monoclinic ZrO2 [P21/c], Sn on Zr's site, net spin 1 μB at charge -1 and 0 μB at charge -2
functional: HSE06 + one-dimensional multiphonon theory
remark: one charge is never the lowest (negative U); such values missed their lab check badly, and real capture can be far faster
direct multiphonon capture cross-section at 300 K (electron capture at charge -1): 5.4e-16 cm²
direct multiphonon capture cross-section at 150 K (electron capture at charge -1): 1.5e-16 cm²
direct multiphonon capture cross-section at 450 K (electron capture at charge -1): 9.1e-16 cm²
direct multiphonon capture coefficient at 300 K (electron capture at charge -1): 3.6e-09 cm³/s
activation energy of the capture cross-section near 300 K (electron capture at charge -1): 0.04 eV

anatase TiO2 [I41/amd], Ni on Ti's site, net spin 1 μB at charge -1 and 2 μB at charge -2
functional: HSE06 + one-dimensional multiphonon theory
remark: a lower electronic state was found; the host also self-traps holes; from an extrapolated curve; other routes probably dominate; such values missed their lab check badly, and real capture can be far faster
direct multiphonon capture cross-section at 300 K (hole capture at charge -2): 2.9e-17 cm²
direct multiphonon capture cross-section at 150 K (hole capture at charge -2): 5.3e-17 cm²
direct multiphonon capture cross-section at 450 K (hole capture at charge -2): 2.1e-17 cm²
direct multiphonon capture coefficient at 300 K (hole capture at charge -2): 2.8e-10 cm³/s
activation energy of the capture cross-section near 300 K (hole capture at charge -2): -0.02 eV

cubic Y2O3 [Ia-3], Sc on Y's site, on the Y site with 6 O neighbours at a mean 2.28 Å, net spin 1 μB at charge +1 and 0 μB at charge 0
functional: DD-r²SCAN + one-dimensional multiphonon theory with HSE06 coupling
remark: the host also self-traps holes; from an extrapolated curve; such values missed their lab check badly, and real capture can be far faster
direct multiphonon capture cross-section at 300 K (hole capture at charge 0): 6.2e-15 cm²

IGZO (InGaZnO<sub>4</sub>) [P2/m, no. 10], Si-N pair (Si<sub>Ga</sub>–N<sub>O</sub>), ordered cation arrangement, O site bonded to 2 Ga and 2 Zn at 2.03 Å on average, net magnetization 1 μB (q = +1), 0 μB (q = 0)
functional: HISS + one-dimensional multiphonon theory with HSE06 coupling
remark: such values missed their lab check badly, and real capture can be far faster
direct multiphonon capture cross-section at 300 K (electron capture at charge +1): 3.3e-15 cm²
direct multiphonon capture cross-section at 300 K (hole capture at charge 0): 2.3e-16 cm²

indium(III) phosphide (InP), P-on-In antisite (P<sub>In</sub>), spin-polarized, total moment 1 μB at charge state +1 and 0 μB at charge state 0, not the lowest-energy structure but a metastable one at charge state 0
functional: DD-r²SCAN + one-dimensional multiphonon theory with HSE06 coupling
remark: such values missed their lab check badly, and real capture can be far faster
direct multiphonon capture cross-section at 300 K (electron capture at charge +1): 3e-13 cm²

bixbyite In2O3 [Ia-3], Mg on In's site next to a vacancy of In, on the In site with 6 O neighbours at a mean 2.18 Å and the In site with 6 O neighbours at a mean 2.19 Å, net spin 4 μB at charge +2 and 3 μB at charge +1
functional: HSE06 + one-dimensional multiphonon theory
remark: the same atoms are lower as another defect; from an extrapolated curve; other routes probably dominate; such values missed their lab check badly, and real capture can be far faster
direct multiphonon capture cross-section at 300 K (electron capture at charge +2): 1.1e-17 cm²
direct multiphonon capture cross-section at 150 K (electron capture at charge +2): 1.4e-18 cm²
direct multiphonon capture cross-section at 450 K (electron capture at charge +2): 5e-17 cm²
direct multiphonon capture coefficient at 300 K (electron capture at charge +2): 2.8e-10 cm³/s
activation energy of the capture cross-section near 300 K (electron capture at charge +2): 0.10 eV

α-aluminum oxide [R-3c, no. 167], vacancy-vacancy pair (V<sub>O</sub>–V<sub>O</sub>), net magnetization 0 μB (q = 0), 1 μB (q = -1)
functional: r²SCAN + one-dimensional multiphonon theory with HSE06 coupling
remark: such values missed their lab check badly, and real capture can be far faster
direct multiphonon capture cross-section at 300 K (electron capture at charge 0): 6.2e-14 cm²

tetragonal STO [I4/mcm, no. 140], Pt-on-Ti substitution (Pt<sub>Ti</sub>), net magnetization 1 μB (q = +1), 0 μB (q = 0)
functional: DD-r²SCAN + one-dimensional multiphonon theory with HSE06 coupling
remark: the carrier changes its orbital on the way; depends on the cell's size; may include a distortion of the host itself; from an extrapolated curve; such values missed their lab check badly, and real capture can be far faster
direct multiphonon capture cross-section at 300 K (hole capture at charge 0): 8.4e-16 cm²

4H-silicon carbide, Ti-Ge pair (Ti<sub>Si</sub>–Ge<sub>Si</sub>), hk configuration on Si sites, total magnetic moment 0 μ_B for q = 0 and 1 μ_B for q = -1
functional: HSE06 + one-dimensional multiphonon theory
remark: the pair isn't bound at some charges; such values missed their lab check badly, and real capture can be far faster
direct multiphonon capture cross-section at 300 K (electron capture at charge 0): 2.3e-17 cm²
direct multiphonon capture cross-section at 150 K (electron capture at charge 0): 3.3e-17 cm²
direct multiphonon capture cross-section at 450 K (electron capture at charge 0): 1.9e-17 cm²
direct multiphonon capture coefficient at 300 K (electron capture at charge 0): 4.6e-10 cm³/s
activation energy of the capture cross-section near 300 K (electron capture at charge 0): -0.01 eV

BN [F-43m], Ni on B's site, net spin 3 μB at charge 0 and 2 μB at charge -1
functional: r²SCAN + one-dimensional multiphonon theory with HSE06 coupling
remark: other routes probably dominate; such values missed their lab check badly, and real capture can be far faster
direct multiphonon capture cross-section at 300 K (hole capture at charge -1): 4.2e-23 cm²

monoclinic hafnia, H-Ti pair (H<sub>i</sub>–Ti<sub>Hf</sub>), spin-polarized, total moment 0 μB at charge state -1 and 1 μB at charge state -2, not the lowest-energy structure but a metastable one at charge state -2
functional: HSE06 + one-dimensional multiphonon theory
remark: one charge is never the lowest (negative U); the pair isn't bound at some charges; such values missed their lab check badly, and real capture can be far faster
direct multiphonon capture cross-section at 300 K (electron capture at charge -1): 6.3e-17 cm²
direct multiphonon capture cross-section at 150 K (electron capture at charge -1): 1.7e-17 cm²
direct multiphonon capture cross-section at 450 K (electron capture at charge -1): 1.1e-16 cm²
direct multiphonon capture coefficient at 300 K (electron capture at charge -1): 5.9e-10 cm³/s
activation energy of the capture cross-section near 300 K (electron capture at charge -1): 0.04 eV

ordered Hf<sub>0.5</sub>Zr<sub>0.5</sub>O<sub>2</sub> [Pc, no. 7], Al-on-Zr substitution (Al<sub>Zr</sub>), net magnetization 2 μB (q = +1), 1 μB (q = 0)
functional: HSE06 + one-dimensional multiphonon theory
remark: the same atoms are lower as another defect; the host also self-traps holes; from an extrapolated curve; such values missed their lab check badly, and real capture can be far faster
direct multiphonon capture cross-section at 300 K (hole capture at charge 0): 2.3e-15 cm²
direct multiphonon capture cross-section at 150 K (hole capture at charge 0): 1.3e-15 cm²
direct multiphonon capture cross-section at 450 K (hole capture at charge 0): 3.2e-15 cm²
direct multiphonon capture coefficient at 300 K (hole capture at charge 0): 1.7e-08 cm³/s
activation energy of the capture cross-section near 300 K (hole capture at charge 0): 0.02 eV

α-quartz SiO2 [P3221], Ge on Si's site next to interstitial Na, net spin 0 μB at charge +1 and 1 μB at charge 0, in a metastable form at charge +1
functional: r²SCAN + one-dimensional multiphonon theory with HSE06 coupling
remark: one charge is never the lowest (negative U); one vibration describes it poorly; from an extrapolated curve; near or past the s-wave limit, so it only shows fast capture; such values missed their lab check badly, and real capture can be far faster
direct multiphonon capture cross-section at 300 K (electron capture at charge +1): 1.2e-13 cm²

silicon (Si), F-C pair (F<sub>i</sub>–C<sub>i</sub>), net magnetization 1 μB (q = 0), 0 μB (q = -1)
functional: HSE06 + one-dimensional multiphonon theory
remark: from an extrapolated curve; other routes probably dominate; such values missed their lab check badly, and real capture can be far faster
direct multiphonon capture cross-section at 300 K (hole capture at charge -1): 6e-22 cm²
direct multiphonon capture cross-section at 150 K (hole capture at charge -1): 8.6e-23 cm²
direct multiphonon capture cross-section at 450 K (hole capture at charge -1): 4.5e-21 cm²
direct multiphonon capture coefficient at 300 K (hole capture at charge -1): 9.3e-15 cm³/s
activation energy of the capture cross-section near 300 K (hole capture at charge -1): 0.11 eV

zinc-blende GaAs [F-43m], Os on Ga's site, net spin 0 μB at charge +1 and 1 μB at charge 0
functional: HISS + one-dimensional multiphonon theory with HSE06 coupling
remark: from an extrapolated curve; other routes probably dominate; such values missed their lab check badly, and real capture can be far faster
direct multiphonon capture cross-section at 300 K (electron capture at charge +1): 2.5e-24 cm²

zinc blende boron arsenide, Cr-on-B substitution (Cr<sub>B</sub>), net magnetization 2 μB (q = +1), 3 μB (q = 0)
functional: HISS + one-dimensional multiphonon theory with HSE06 coupling
remark: may be a broken-symmetry spin state; from an extrapolated curve; such values missed their lab check badly, and real capture can be far faster
direct multiphonon capture cross-section at 300 K (hole capture at charge 0): 1.4e-14 cm²

aluminum nitride (AlN), Pd-on-Al substitution (Pd<sub>Al</sub>), net magnetization 2 μB (q = +1), 3 μB (q = 0)
functional: HISS + one-dimensional multiphonon theory with HSE06 coupling
remark: such values missed their lab check badly, and real capture can be far faster
direct multiphonon capture cross-section at 300 K (hole capture at charge 0): 5.5e-16 cm²

beta-gallium(III) oxide, vacancy-Mg pair (V<sub>Ga</sub>–Mg<sub>Ga</sub>), on the 4-fold O-coordinated Ga site (mean Ga–O 1.84 Å) and the 6-fold O-coordinated Ga site (mean Ga–O 2.00 Å), magnetic moment 1 μB in the +1 charge state and 2 μB in the 0 state, metastable configuration for charges +1 and 0
functional: HISS + one-dimensional multiphonon theory with HSE06 coupling
remark: the same atoms are lower as another defect; may be a broken-symmetry spin state; one charge is never the lowest (negative U); the pair isn't bound at some charges; the carrier's state changes on the way, so the curve is extrapolated; from an extrapolated curve; other routes probably dominate; such values missed their lab check badly, and real capture can be far faster
direct multiphonon capture cross-section at 300 K (electron capture at charge +1): 2.7e-23 cm²

zinc(II) oxide (ZnO), vacancy-Ga pair (V<sub>Zn</sub>–Ga<sub>Zn</sub>), net magnetization 1 μB (q = 0), 0 μB (q = -1)
functional: r²SCAN + one-dimensional multiphonon theory with HSE06 coupling
remark: such values missed their lab check badly, and real capture can be far faster
direct multiphonon capture cross-section at 300 K (electron capture at charge 0): 2.5e-20 cm²

β-silicon nitride [P6<sub>3</sub>/m, no. 176], Mg-Hf pair (Mg<sub>Si</sub>–Hf<sub>Si</sub>), net magnetization 1 μB (q = -1), 0 μB (q = -2)
functional: HISS + one-dimensional multiphonon theory with HSE06 coupling
remark: from an extrapolated curve; other routes probably dominate; such values missed their lab check badly, and real capture can be far faster
direct multiphonon capture cross-section at 300 K (hole capture at charge -2): 3.7e-16 cm²

hexagonal lanthana, Ge-on-La substitution (Ge<sub>La</sub>), net magnetization 0 μB (q = -1), 1 μB (q = -2)
functional: r²SCAN + one-dimensional multiphonon theory with HSE06 coupling
remark: one charge is never the lowest (negative U); one vibration describes it poorly; from an extrapolated curve; such values missed their lab check badly, and real capture can be far faster
direct multiphonon capture cross-section at 300 K (electron capture at charge -1): 2e-24 cm²

rutile SnO2 [P42/mnm], Al on Sn's site, net spin 2 μB at charge +1 and 1 μB at charge 0
functional: HISS + one-dimensional multiphonon theory with HSE06 coupling
remark: such values missed their lab check badly, and real capture can be far faster
direct multiphonon capture cross-section at 300 K (hole capture at charge 0): 3.7e-15 cm²

germanium (Ge), S-C pair (S<sub>Ge</sub>–C<sub>Ge</sub>), net magnetization 1 μB (q = +1), 0 μB (q = 0)
functional: HSE06 + one-dimensional multiphonon theory
remark: such values missed their lab check badly, and real capture can be far faster
direct multiphonon capture cross-section at 300 K (hole capture at charge 0): 6.4e-15 cm²
direct multiphonon capture cross-section at 150 K (hole capture at charge 0): 3.8e-15 cm²
direct multiphonon capture cross-section at 450 K (hole capture at charge 0): 8.3e-15 cm²
direct multiphonon capture coefficient at 300 K (hole capture at charge 0): 1.2e-07 cm³/s
activation energy of the capture cross-section near 300 K (hole capture at charge 0): 0.02 eV

gallium(III) nitride (GaN), vacancy-Be pair (V<sub>N</sub>–Be<sub>Ga</sub>), net magnetization 0 μB (q = +2), 1 μB (q = +1)
functional: r²SCAN + one-dimensional multiphonon theory with HSE06 coupling
remark: one charge is never the lowest (negative U); such values missed their lab check badly, and real capture can be far faster
direct multiphonon capture cross-section at 300 K (hole capture at charge +1): 1.2e-18 cm²